Simulation summary

orthorhombic ZrSnO4 in Cmmm / r2SCAN / energy relative to the I-4m2 phase -44.68 meV/atom